Calculated properties

r²SCAN run on Cu₃Si, (0001) slab, ~8 Å thick, outermost Cu replaced by Ag finished: work function Φ = 4.62 eV
GGA-PBEsol run on RuSc₂Zn₂ [I4/mmm], (101) surface plane, t_film = 12.6 Å finished: work function Φ = 3.12 eV
HSE run on PtAg5 [P4/mmm], (110) surface, 6.0 Å film finished: work function Φ = 4.40 eV
HSE run on Ir₆Mg₅Ti [Immm], (001) surface plane, t_film = 6.5 Å finished: work function Φ = 4.33 eV